Computed values

binary-encounter-Bethe (BEB) theory on G0W0 levels//ωB97X-D3(BJ) gives gaseous Al(OiPr)3 (name: triisopropoxoaluminium) (remark: not checked against measurements) a total ionization cross section at an incident electron energy of 100 eV of 33.5 Å², a total ionization cross section at an incident electron energy of 200 eV of 26.8 Å², a total ionization cross section at an incident electron energy of 500 eV of 15.9 Å² and a total ionization cross section at an incident electron energy of 1000 eV of 9.63 Å².
r2SCAN+rVV10 predicts that perovskite SrZrO3 with 1 Si for Zr in 8 formula units (stress-free, space group R-3) (remark: not checked against measurements) has an effective coordination number of Zr of 5.9, a maximum displacement d_max of Zr from its ideal site of 0.00 angstrom, an avg. bond distance for Si of 1.866 angstrom, a minimum Si bond distance d_min of 1.866 angstrom, an effective coordination number of Si of 6 and a maximum displacement d_max of Si from its ideal site of 0.00 angstrom.
ωB97M-V//r2SCAN+rVV10 predicts that hexafluoroacetylacetone (enol) adsorbed on bare bixbyite In2O3(111) (molecular adsorbate, areal density 0.56 nm⁻²) (remark: not checked against measurements) has an E_slab+ads − E_slab − E_ads,free of -2.65 eV.
optB88-vdW//rev-vdW-DF2 predicts that the elementary step RuCl2(CO)3* + Si* ⟶ RuCl(CO)3* + SiCl* on Si-precovered Ru(0001) at 12.6 Si per nm² (slab cell with a surface area of 1.59 nm²) (remark: the same calculation in rev-vdW-DF2 missed its lab check on clean surfaces' barriers; the surface itself rearranges; an adsorbed state may be short-lived; it may split as it lands; the layer has a lower arrangement that the search missed; the barrier may be far too high, as the path may not begin at the reactant's lowest pose; the search may have missed a lower arrangement of the layer) has a ΔE‡ from the separately adsorbed reactants of 0.84 eV.
HSE06 on r2SCAN geometries predicts that an O atom (bonded to 1 In and 2 Ga; 3.24 Å from the defect) at an O vacancy (charge +2; the missing O was bonded to 1 In and 2 Ga; nearest metals In at 2.0 Å, Ga at 2.3 Å, Ga at 2.5 Å, Ga at 3.5 Å and Ga at 3.7 Å) in In-Ga-Zn oxide (amorphous, 2:3:1 metal atomic ratio) (remark: such values missed their lab check; a learned potential made the glass; includes a lasting rearrangement of the glass) has a nuclear quadrupole coupling constant C_Q of ¹⁷O of 5.69 MHz.
harmonic transition-state theory on optB88-vdW//rev-vdW-DF2 gives the surface reaction N(CH3)2_ad → CH3NCH2_ad + H_ad on Si-terminated NbSi2(10-12) in the presence of 5.9 coadsorbed N per nm² (slab cell with a surface area of 1.53 nm²) (remark: the same calculation in rev-vdW-DF2 missed its lab check on clean surfaces' barriers; the surface itself rearranges; the layer has a lower arrangement that the search missed; the barrier may be too low, as DFT didn't follow the whole path) a log10 of the forward rate coefficient in s⁻¹ at 200 °C of 1.7, a log10 of the forward rate coefficient in s⁻¹ at 300 °C of 3.8 and a log10 of the forward rate coefficient in s⁻¹ at 400 °C of 5.3.
transition-state theory on r2SCAN+rVV10 with PBEsol's prefactor predicts that Pd/W(211) (single adatom) (remark: this method missed its lab check on barriers; the program warned about an electronic state; the slab's magnetism may be an artefact) has a hopping rate per path in the second easiest direction at 25 °C of 2.2e-06 s⁻¹, a hopping rate per path in the second easiest direction at 100 °C of 0.0084 s⁻¹, a hopping rate per path in the second easiest direction at 250 °C of 100 s⁻¹ and a hopping rate per path in the second easiest direction at 400 °C of 18000 s⁻¹.
r2SCAN ΔSCF on r2SCAN+rVV10 geometries predicts that a C atom (in C12H29N3Ta; bonded to 3 H and C; one of 7 alike) of the adsorbed product of the step O-H* + Ta(NtBu)(NEt2)3 → O-Ta(NtBu)(NEt2)2* + HNEt2 on hydroxyl-covered monoclinic HfO2(-111) with OH densities of 2.3 nm⁻² (terminal) and 2.3 nm⁻² (bridging) (adsorbed at a surface density of 0.76 × 10¹⁴ per cm²) (remark: its lab check passed, but had no case like this; the product may have lower forms) has an EB(C 1s) (adsorbate-free surface E_vac = 0, calibrated to one experimental line) of 289.91 eV.
harmonic transition-state theory on RPBE//rev-vdW-DF2 gives the surface step cyclo-CH2CH2CHCHCH2CHCHCH* → cyclo-CH2CHCHCH2CHCHCHCH* + H* on θ-CuAl2(101) (Al/Cu termination) (remark: the surface itself rearranges) a common logarithm of the rate constant of the back reaction in s⁻¹ per site, at 300 °C and unit coverages of 9.7.
ωB97M-V/SMD//B3LYP-D4 gives Si–Si bond scission in SiH3-SiH3 (Si cluster model) by aqueous HF2⁻ (associative attack at 1 molar etchant, with 2 more water molecules included explicitly) (remark: this method missed its lab check; no saddle was found, so a constrained structure stands in for it) a free energy of the Si–Si cleavage transition state TS2 at 25 °C relative to the reactants at infinite separation of 90.2 kJ mol⁻¹.
r2SCAN on HSE06 geometries gives germanium-site vanadium in tetragonal germanium oxide (charge 0, spin 1/2, about D2h symmetry, nucleus: O with 3 Ge at 1.88 to 1.91 Å, 3.34 Å from the atom with the most spin, mean of 4 alike) an e²qQ/h for ¹⁷O of 7.85 MHz and a site spin magnetisation (Voronoi-cell integration) of 0.001 electrons.
r2SCAN ΔSCF on r2SCAN+rVV10 geometries gives an O atom (in C4H13N2OZr; bonded to H and Zr; accepting an H bond from O) of the adsorbed product of the step O-Zr(NMe2)3* + H2O → O-Zr(NMe2)2(OH)* + HNMe2 (earlier: Zr(NMe2)4 binds at O-H and loses NMe2 as HNMe2) on hydroxylated hexagonal La2O3(0001), with 10.0 OH per nm² (coverage 0.83 per nm²) (remark: not checked against measurements; one of several forms of this termination; the surface is metastable, as it has a lower form; the product may have lower forms; a little less sure, as it converged slowly) an O 1s binding energy shift relative to O bonded to 2 H in gas-phase H2O of -5.61 eV and an O 1s BE shift due to final-state effects, referenced to O with 2 bonded H neighbors in H2O vapor of -3.04 eV.
HSE06 ΔSCF on r2SCAN+rVV10 geometries gives a surface Si atom (bonded to F and 3 Si, and to O of the adsorbate; 1.4 Å below the adsorbate-free surface's top heavy atom) beside reacted RuO4 (split into O2Ru (on Si) and 2 × O (on Si)) on F/Si(100)-(2×1) (1 ML, one F per dimer atom) (adsorbed at a surface density of 0.85 × 10¹⁴ per cm²) (remark: its lab check passed, but had no case like this; other products may be lower) an EB(Si 2p3/2) (adsorbate-free surface E_vac = 0, calibrated to one experimental line) of 107.07 eV and a ΔEB(Si 2p3/2) relative to the substrate line of 1.35 eV.
HSE06 on r2SCAN geometries predicts that Ge on As's site at the As core of the 30° Shockley partial in BAs (boron monoarsenide) (F-43m) (Burgers vector 1/6⟨112⟩, line along ⟨110⟩, glide plane (111), core structure: glide set, with its core atoms paired along the line, one defect per 13.5 Å of line) (remark: the same calculation in r2SCAN missed its lab check in Si; includes the potential of a charged line, which depends on the cell) has a binding energy to the dislocation in charge state -1 (positive = attractive) of 0.81 eV.
optB88-vdW on rev-vdW-DF2 geometries gives an ordered monolayer of C6H6O (R-OH → RO* + ½ H2, R = phenyl) on adsorbate-free Au(111) surface (areal density 3.92 nm⁻², 2-molecule supercell) (remark: not checked against measurements; without the herringbone reconstruction) an energy of reaction per attached molecule starting from the unfunctionalised substrate and the gas (negative if downhill) of 0.26 eV.
r2SCAN+rVV10 predicts that the reaction GeH3SiH3(g) + H* → GeH3* + SiH4(g) (exchange with a surface group; the molecule's Ge atom gives one of its own H atoms to the leaving group, and takes the surface's) at a surface Ge atom next to Si on H-covered Si(001)-2×1 (2.36 nm² cell) (remark: not checked against measurements) has a reactant adsorption energy (negative if bound) of -0.35 eV, a net energy change from isolated reactants to isolated products of -0.42 eV, a reaction energy from isolated reactants to adsorbed products (before desorption) of -0.63 eV and a gaseous product desorption energy of 0.21 eV.
HSE06 on r2SCAN geometries predicts that a Ga atom (bonded to 5 O; 2.48 Å from the defect) at interstitial H (charge +1; as a hydroxyl; nearest metals Ga at 2.5 Å, In at 2.6 Å, In at 2.9 Å, In at 3.0 Å and In at 3.1 Å) in amorphous InGaO_x (In/Ga = 3/1) (remark: such values missed their lab check; a learned potential made the glass) has a ⁷¹Ga quadrupolar coupling constant C_Q of 19.0 MHz.
optB88-vdW//rev-vdW-DF2 predicts that SiH3CH3(ads) on Si-terminated t-MoSi2(112) (Cl precoverage = 8.1 nm⁻²) (slab cell with a surface area of 1.24 nm²) (remark: the same calculation in rev-vdW-DF2 missed its lab check on clean surfaces; the surface itself rearranges; the layer has a lower arrangement that the search missed; may include a further rebuilding of the surface) has a chemisorption or physisorption energy (negative if bound) of -0.44 eV and a shift in adsorption energy vs. the clean surface (positive if weaker) of -0.06 eV.
DFT (r2SCAN) predicts that Mn on Ti's site in TiB2 (P6/mmm) (rich limits set by the pure elements or spontaneous vacancies, ignoring other compounds) (remark: not checked against measurements; may not be converged with the cell's size) has a dissolution energy of Mn from bulk Mn (Ti-rich) of 2.95 eV and a dissolution energy of Mn from bulk Mn (B-rich) of -0.41 eV.
CCSD(T)//ωB97X-D3(BJ) predicts that the gas-phase dissociative ionization e⁻ + BH2(NiPr2) → BH(NiPr2) + H⁺ + 2 e⁻ (remark: not checked against measurements) has a thermochemical onset at 0 K of 18.10 eV.
PBEsol ΔSCF on r2SCAN+rVV10 geometries predicts that a Si atom (bonded to 2 H and 2 Cl, and to N of the surface) of intact adsorbed SiH2Cl2 on distorted cubic TaN(100) without adsorbates (adsorbed at a surface density of 0.65 × 10¹⁴ per cm²) (remark: its lab check passed, but had no case like this; the thin slab distorts; the surface is metastable, as it has a lower form; the slab is probably too thin, so it may be 0.4 eV off; at best metastable, as a reacted form is lower) has a Si 2p3/2 core-level binding energy relative to EF (calibrated against one experimental peak) of 101.96 eV.
transition-state theory on r2SCAN+rVV10 predicts that Pt/Ag(110) (single adatom) (remark: this method missed its lab check on barriers; the adatom is metastable, as it's lower once it enters or rearranges the surface) has a hopping rate per path in the second easiest direction at 25 °C of 1.3e-22 s⁻¹, a hopping rate per path in the second easiest direction at 100 °C of 9.9e-16 s⁻¹, a hopping rate per path in the second easiest direction at 250 °C of 6.6e-08 s⁻¹ and a hopping rate per path in the second easiest direction at 400 °C of 0.0014 s⁻¹.
r2SCAN on r2SCAN+rVV10 geometries gives 2H-WS2 (P63/mmc) with a substitutional Sn_W density of 7.7×10²⁰ cm⁻³ (4.17% of the W sublattice) (bulk layered host at its undoped r2SCAN+rVV10 lattice constants, regularly spaced neutral dopants, without spin-orbit effects) (remark: not checked against measurements; its carriers are neither clearly free nor bound; the valence band edge is ill-defined) a dopant-induced energy shift of the lowest-lying state split from the valence-band edge of -0.580 eV, a VBM spectral weight (lowest split component) of 9 %, a doping-induced shift of the second-lowest sublevel of the split valence band edge of -0.054 eV and a weight of the second-lowest split VBM level in the spectral function of 80 %.
DFT (r2SCAN) gives interstitial Pd in WC (P-6m2) (remark: not checked against measurements) a solution energy of Pd relative to bulk Pd of 11.58 eV.
PBEsol ΔSCF on r2SCAN+rVV10 geometries predicts that a C atom (in C6H6N; bonded to H and 2 C, and to 2 Mo of the surface; one of 2 alike) of the adsorbed product of the step aniline → NHPh* + H* (aniline dissociates at a bond to H) on bare Mo(110) slab (adsorbed at a surface density of 0.89 × 10¹⁴ per cm²) (remark: not checked against measurements; the product may have lower forms) has a core-level C 1s binding-energy shift (relative to C bonded to H and 2 C in gaseous aniline, C-C 1.39 to 1.40 Å, after adding the adsorbate-free surface's work function) of -0.53 eV.
HSE06 (partly with r2SCAN force constants) + T-matrix and Boltzmann transport predicts that a Pd_Mg center in rock-salt magnesia (neutral charge state, spin magnetic moment 2 μB) (remark: the same calculation in r2SCAN missed its lab check; leaves out scattering by the defect's spin or reorientation) has a lattice thermal conductivity at 300 K for a defect concentration of 1 × 10¹⁷ cm⁻³ of 54.8 W/m·K, a lattice component of the thermal conductivity at 300 K with 1 × 10¹⁸ defects per cm³ of 54.6 W/m·K, a phonon contribution to the thermal conductivity at 300 K with 1 × 10¹⁹ defects per cm³ of 52.4 W/m·K, a phononic thermal conductivity at 300 K with 1 × 10²⁰ defects per cubic centimeter of 42.0 W/m·K and a lattice thermal conductivity at 300 K for a defect concentration of 1 × 10²¹ cm⁻³ of 20.5 W/m·K.
DFT (r2SCAN) predicts that a Ga atom (with a share of the trapped electrons; neighbours O at 1.92, 1.95 and 2.04 Å; nearest metal Ga at 2.52 Å; 1.59 Å from the defect) at an O vacancy (charge 0; the missing O was bonded to 2 Ga and 1 Zn; nearest metals Ga at 1.2 Å, Ga at 1.6 Å, Zn at 2.5 Å, Ga at 3.1 Å and Ga at 3.3 Å) in amorphous GaZnO_x (Ga/Zn = 5/1) (remark: such values missed their lab check; a learned potential made the glass) has a ⁷¹Ga quadrupolar coupling constant C_Q of -26.1 MHz and a quadrupolar asymmetry parameter ηQ of 0.47.
r2SCAN on r2SCAN+rVV10 geometries predicts that an isolated slab with 6 metal-atom layers built from bulk P21/c HfO2 in the (-111) orientation (with 2 H2O taken up on each face, doped with 1 La for Hf and 1 interstitial H per 44 Å² cell, dopants in the middle layers) (remark: not checked against measurements; sensitive to the arrangement of H) has a magnitude of the dopant-induced change in the vacuum potential step across the slab of 0.67 eV.
r2SCAN+rVV10 on rescaled rev-vdW-DF2 geometries predicts that a single Ge-for-Ti substitution 1.1 Å under the mixed Si–Ti termination of Ti5Si3(0001) (remark: the same calculation in rev-vdW-DF2 missed its lab check on pure metals; the slab may have a lower magnetic state) has an E_f(Ge_Ti) with respect to solid Ge and Ti of 2.20 eV and a segregation energy ΔE_seg referenced to a like site 3.8 Å beneath the surface (negative values favour this site) of -0.04 eV.
RPBE//rev-vdW-DF2 gives an adlayer of CoCp on Co/Si-terminated CoSi2(110) (1.62 nm² cell) (remark: not checked against measurements) a mean formation energy per adsorbate at 0.6 per nm², against Co(s), CH4(g) and H2(g) of 5.42 eV, a mean formation energy per adsorbate at 1.2 per nm², against Co(s), CH4(g) and H2(g) of 5.44 eV, a mean formation energy per adsorbate at 1.9 per nm², against Co(s), CH4(g) and H2(g) of 5.48 eV, a mean formation energy per adsorbate at 2.5 per nm², against Co(s), CH4(g) and H2(g) of 5.50 eV, a mean formation energy per adsorbate at 3.1 per nm², against Co(s), CH4(g) and H2(g) of 6.14 eV and a mean formation energy per adsorbate at 3.7 per nm², against Co(s), CH4(g) and H2(g) of 6.49 eV.
optB86b-vdW on r2SCAN geometries gives Ge migration by the vacancy mechanism in HfN (Fm-3m) (on Hf's site, paired with a vacancy of Hf) (remark: not checked against measurements; activation energies built on it missed their lab check) a 3D migration barrier of 3.38 eV and a highest saddle-point energy for solute jumps, relative to the most stable solute–vacancy pair of 1.02 eV.
r2SCAN+rVV10 predicts that one N2 molecule on suspended single-layer hexagonal BN with a 10-atom vacancy of two fused hexagonal rings, each of the 8 rim atoms bearing one H (the relaxed defect's two sides differ, and one is called the upper, in its physisorption well on the upper side on the way in) has a height of its centre of mass above the sheet's mid-plane of 2.29 Å, an in-plane c.m. offset from the middle of the defect of 0.56 angstrom, a tilt angle of the molecule with respect to the normal of the sheet of 13 °, a molecular Bader charge of -0.01 e, a minimum distance between N of the molecule and H of the sheet of 2.70 angstrom and a minimum molecule-to-sheet N–N distance of 3.31 angstrom.